Simulation summary

1. hydroxylated (0001) surface of α-quartz SiO₂ with 9.7 geminal Si-OH groups per nm², etch step (*O)SiF3 + FNO(g) → *ONO + SiF4(g) (FNO breaking the last Si-O back bond; once the site has reacted with 1 HF), periodic slab with a lateral area of 1.44 nm²: HSE06-D3(BJ)//r2SCAN+rVV10 with a ωB97M-V cluster correction (remark: not checked against measurements) adsorption energy E_ads before reaction (negative = exothermic) -0.20 eV, energy of reaction for infinitely separated reactants and products 0.35 eV, E(adsorbed products) − E(separated reactants) -0.08 eV